First-principles data

rock-salt SnTe (Fm-3m), (001) surface, 9.4 Å film by PET-MAD-S 1.6 (machine-learned potential) -> surface energy 0.3 J m⁻²
CsCl-type AlFe(110) surface, 8.0 Å thick film by PET-OMat-S (machine-learned potential) -> surface energy 1.8 J m⁻²